stepped Si(001)-(2×1) with rebonded SB steps, H-terminated except at the reaction site, reaction PH2* + H* → PH* + H2(g) (elimination from an adsorbed fragment; the group's H leaves with the other site's H) at two neighbouring rebonded atoms at a step's foot (Si-PH2 and Si-H), 4.73 nm² surface cell; HSE06-D3(BJ)//r2SCAN+rVV10 (remark: not checked against measurements; the saddle may be that of another motion); ΔE‡: 2.43 eV
Si₀.₅Ge₀.₅(100)-(2×1) with one H per dimer atom, etch step (*Ge)GeF3 + HF(g) → *GeH + GeF4(g) (HF breaking the last Ge-Ge back bond; once the site has reacted with 2 HF), 1.22 nm² surface cell; ωB97M-V//r2SCAN+rVV10 with a CCSD(T) cluster correction (remark: r2SCAN+rVV10 missed its lab check on barriers; a lower path may exist; one random arrangement of the alloy); barrier height measured from the adsorbed state: 2.50 eV; energy of the transition state relative to the isolated reactants: 2.14 eV; reverse barrier from the adsorbed products: 2.14 eV
a-SiO₂ with a surface OH coverage of 4.1 per nm², reaction MoCl5 → MoCl4* + Cl*, 1.45 nm² supercell; HSE06-D3(BJ)//r2SCAN+rVV10 (remark: r2SCAN+rVV10 missed its lab check on barriers; one patch of a glass that a learned potential made; the slab has a lower form); barrier height measured from the adsorbed state: 3.06 eV; apparent barrier (transition state vs. separated reactants): 1.91 eV
a-Al₂O₃ with a surface OH coverage of 7.2 per nm², reaction SnCl4 → SnCl3* + Cl*, 1.11 nm² supercell; HSE06-D3(BJ)//r2SCAN+rVV10 (remark: r2SCAN+rVV10 missed its lab check on barriers; one patch of a glass that a learned potential made; other bonds change too; the slab has a lower form); barrier height measured from the adsorbed state: 0.63 eV; apparent barrier (transition state vs. separated reactants): -1.01 eV